Formula, Symmetry, System, Theory, Remark, Result
Ta2NiIrPt2Zn2, C222, +0.8% biaxial strain in the (001) plane, r²SCAN, -, lowest zone-centre optic mode frequency (negative when imaginary) 66.31 1/cm
triclinic AlBrI2, "P-1, #2", -, DD-r²SCANH, -, calculated band gap E_g 5.76 eV
orthorhombic Fe5Co, "Cmmm, #65", -, PET-OMat-S (machine-learned potential), without LO-TO splitting, top zone-centre optical mode 305 1/cm
CaAuInGa, C2/m, -, HSE, -, electronic density of states near the Fermi level (within about 0.2 eV) 0.244 states/eV per atom
monoclinic Na2Al2S3Te, "C2, #5", -, GGA-PBEsol, -, "relative permittivity ε_r (electronic contribution, averaged over directions) 4.660; static refractive index n(0) averaged over directions 2.159"
tetragonal Ti2ZnSn, "I-4m2, #119", -, PET-OMat-S (machine-learned potential), -, K_0 105 GPa
Sr2Cu2ZrSe5, C2/m, -, MACE-MPA-0 (machine-learned potential), -, formation energy -1.28 eV atom⁻¹
CdHgTe2, P-4m2, -, Stillinger-Weber (force field), -, "energy of mixing ΔE_mix (reference states: CdTe and HgTe, both in space group F-43m) 0.020 meV atom⁻¹"
tetragonal Sr2ZrO3F2, "P4/nmm, #129", -, GGA-PBEsol, -, conduction-band effective mass 0.52 m_0
tetragonal YCo2BSi, "I4mm, #107", -, HSE, -, elastic tensor component C33 155.5 GPa; elastic tensor component C44 137.0 GPa; isotropic Poisson ratio (VRH) 0.178; isotropic aggregate V_P 6.882 km s⁻¹; isotropic aggregate V_S 4.308 km s⁻¹; θ_D^el 605.2 K
monoclinic HgZnSeS, "Cc, #9", +1.2% uniaxial strain along [010], r²SCAN, without LO-TO splitting, top zone-centre optical mode 303 1/cm
orthorhombic Mg4MnSe2Te3, "Imm2, #44", -, r²SCAN+rVV10, not the ground state, mean atomic volume 29.9 Å³/atom
orthorhombic SrZn2O3, "Immm, #71", -4.5% biaxial strain in the (001) plane, vdW-DF2, -, calculated band gap E_g 1.22 eV
rhombohedral TiW4, "R-3m, #166", on the lattice of TiTa4, HSE, -, lowest zone-centre optic mode frequency (negative when imaginary) 129.8 1/cm
monoclinic Pt10InGa, "C2/m, #12", -, r²SCAN, -, mean atomic volume 15.5 Å³/atom
hexagonal KGaSn, "P6_3/mmc, #194", -, r²SCAN+D3(BJ), -, mean atomic volume 32.0 Å³/atom
tetragonal CsLiCdTe2, "I-4m2, #119", -, PET-OMat-S (machine-learned potential), without LO-TO splitting, top zone-centre optical mode 258 1/cm
hexagonal Ni6InSb, "P-6m2, #187", -, r²SCAN, -, bulk resistivity at room temperature 14.5 uOhm cm
Ta2Nb7, C2/m, +1% biaxial strain in the (100) plane, HSE, -, mean atomic volume 18.0 Å³/atom
CsAuHgTe2, Cmme, -, r²SCAN, -, calculated minimum direct band gap 1.355 eV
cubic LiHfPdGa, "F-43m, #216", on the lattice of LiTiPdGa, TPSS, -, calculated minimum direct band gap 1.650 eV
rhombohedral Li2ReCl6, "R-3, #148", -, PBEsol+SOC, -, magnetic moment per atom 0.32 Bohr magnetons per atom
orthorhombic Cd2SeTe, "Pmn2_1, #31", -, r²SCAN, -, formation energy -0.65 eV atom⁻¹
tetragonal ScGaAl2N4, "P-42m, #111", -, WC, -, mean atomic volume 11.7 Å³/atom
CsLiCd3O4, Cm, -, MACE-MPA-0 (machine-learned potential), -, formation energy -1.31 eV atom⁻¹
TlCdRhCl6, P312, -, GW (G0W0 from PBEsol), -, calculated minimum direct band gap 3.354 eV
monoclinic CsRb3AuI2Cl, "Pm, #6", -, GGA-PBEsol, -, calculated band gap E_g 3.29 eV
trigonal Ga2BP3, "P3m1, #156", -2.4% uniaxial strain along [0001], r²SCAN, -, mean atomic volume 17.1 Å³/atom
orthorhombic BaCa3O4, "Cmmm, #65", -, PBEsol+D3(BJ), -, formation energy -3.19 eV atom⁻¹
orthorhombic La3P2Se, "Immm, #71", on the lattice of La3P2S, r²SCAN, without LO-TO splitting, top zone-centre optical mode 267 1/cm
Ca2CdNi2, Immm, -, PET-OMat-S (machine-learned potential), -, K_0 56 GPa
cubic TiPdGe, "F-43m, #216", -1.5% biaxial strain in the (110) plane, r²SCAN, -, lowest zone-centre optic mode frequency (negative when imaginary) 204.3 1/cm